DFT results

We ran DFT-r2SCAN on Y8SiP3Se4 (R-3m, rhombohedral) and found that its ħω_p (intraband, unscreened) is 4.24 eV, its unscreened plasma energy (minimum over polarisation directions) is 3.78 eV, its lowest plasmon energy is 1.39 eV, its transparency bandwidth above the plasmon resonance is 0.01 eV, its total solar absorptance of an opaque surface is 61 % and its VLT (10 nm film) is 59 %.
When La13Sc3 (Amm2, orthorhombic) is calculated with DFT-r2SCAN, the number of electrons per f.u. not assigned to any atom is 0.04.
When Re2SCl12 (P21/m) is calculated with r2SCAN+rVV10 shifted to the HSE06 gap, the long-wavelength index of refraction is 2.15, the electronic dielectric constant is 4.61, the refractive index n (λ = 589 nm) is 2.29, the long-wavelength birefringence is 0.179, the birefringence value (Δn) at λ = 589 nm is 0.275 and the E_onset (direct absorption, α = 1/μm) is 2.63 eV.
When Y4SnTe2S (Imma, orthorhombic) is calculated with r2SCAN+rVV10, the CIELAB lightness L* is 64, the a* value is -1, the b* value is 1 and the chroma (C*_ab) is 1.
We ran DFT-r2SCAN on Y2NiRh3Ga4 (P-4m2, tetragonal) and found that its per-atom electron population of the occupied Ga(4s) states is 1.1, its band center ε_4s − E_F of occupied Ga states is -7.11 eV, its per-atom electron population of the occupied Ga(4p) states is 2.2 and its band center ε_4p − E_F of occupied Ga states is -3.21 eV.
We ran r2SCAN+rVV10 on LuOAt (P4/nmm) and found that its V_zz(Lu) is 21.9 ×10²¹ V/m², its EFG asymmetry parameter η at the Lu site is 0.00, its absolute value of the nuclear quadrupole coupling constant of lutetium is 1852 MHz, its maximum lutetium nuclear quadrupole resonance (NQR) frequency is 397 MHz, its V_zz(O) is 0.27 ×10²¹ V/m² and its EFG asymmetry parameter η at the O site is 0.00.
We ran r2SCAN shifted to the HSE06 gap on CaLa2S4 (I-42d, tetragonal) and found that its refractive index for 589 nm light polarised normal to the c axis is 2.68 and its c-axis refractive index at 589 nm is 2.71. As measured, CaLa2S4 (I-43d) has a refractive index of 2.6 (single crystal, long-wavelength electronic limit n_inf, extrapolated).
We ran r2SCAN+U on FeCrIrO6 (P-31c) and found that its normalized volume derivative of the magnetic moment, (V/M)(dM/dV) is 0.49 and its inverse volume compressibility is 188 GPa.
When Zn2ScO2(PO4) (C2/c) is calculated with r2SCAN+SOC, the SOC-corrected r2SCAN band gap is 3.62 eV.
We ran DFT-r2SCAN on Nb4Co5Sb5 (I-4, tetragonal) and found that its electron band mass is 2.00 mₑ.
When CaNi8In3 (R3m, rhombohedral) is calculated with DFT-r2SCAN, the shortest Ni–Ni distance is 2.41 angstrom, the distance between the nearest nickel and indium atoms is 2.84 angstrom and the distance between the nearest calcium and nickel atoms is 2.87 angstrom.
When MgS (R3m, rhombohedral) is calculated with DFT-r2SCAN, the hole eff. mass (ab plane) is 3.4 mₑ and the m*_h,∥c is 0.71 mₑ.
We ran DFT-r2SCAN on Rb2CdSiO4 (C2221, orthorhombic) and found that its formation energy per atom is -2.2 eV/atom.
When Zr2Ni2Al (P4/mbm, tetragonal) is calculated with DFT-r2SCAN, the computed energy gap is 0.0 eV.
We ran r2SCAN+rVV10 on LiMnO4·3H2O (P63mc, hexagonal) and found that its average Bader volume of Li is 2.9 Å3, its average Bader volume of Mn is 7.1 Å3, its average Bader volume of O is 15.7 Å3 and its average Bader volume of H is 1.8 Å3.
We ran DFT-r2SCAN on La2Co2Ga (Immm) and found that its distance between the nearest cobalt and gallium atoms is 2.48 angstrom and its distance between the nearest lanthanum and cobalt atoms is 2.95 angstrom.
When C32H26N2O12 (P-1, triclinic) is calculated with r2SCAN+rVV10, the formation energy per atom is -0.3 eV/atom.
When Sr2AuIn3 (Fmmm) is calculated with DFT-r2SCAN, the DOS at E_F is 0.40 per eV per atom.
We ran DFT-r2SCAN on MnRhTe (F-43m) and found that its stiffness matrix element C11 is 147 GPa, its stiffness matrix element C12 is 98.7 GPa and its stiffness matrix element C44 is 34.7 GPa.
When KZnInCl4 (P21/m, monoclinic) is calculated with r2SCAN+rVV10, the ΔE_hull is 10 meV/atom, the cohesive energy per atom is 3.07 eV/atom and the crystallographic density D_x is 3.12 g/cm3.
We ran DFT-r2SCAN on Pd8P2Te (C2/m, monoclinic) and found that its Pd 4d projected DOS at the Fermi level (states/eV per Pd atom) is 0.27, its P 3p projected DOS at the Fermi level (states/eV per P atom) is 0.39, its Te 5s projected DOS at the Fermi level (states/eV per Te atom) is 0.097 and its Te 5p projected DOS at the Fermi level (states/eV per Te atom) is 0.49.
When Fe2PtCu (P4/mmm, tetragonal) is calculated with DFT-r2SCAN, the shortest Fe–Fe distance is 2.58 angstrom and the distance between the nearest platinum and copper atoms is 2.58 angstrom.
When WCo10B3 (Fm-3m, cubic) is calculated with DFT-r2SCAN, the DOS at E_F with SOC is 0.53 per eV per atom and the E_coh with spin-orbit coupling is 5.28 eV/atom.
When K2(SH)I (P21/m, monoclinic) is calculated with r2SCAN+rVV10, the V_zz(H) is 2.25 ×10²¹ V/m², the EFG asymmetry parameter η at the H site is 0.00, the absolute value of the nuclear quadrupole coupling constant of hydrogen is 0.155 MHz, the maximum hydrogen nuclear quadrupole resonance (NQR) frequency is 0.117 MHz, the V_zz(S) is 19.4 ×10²¹ V/m² and the EFG asymmetry parameter η at the S site is 0.04.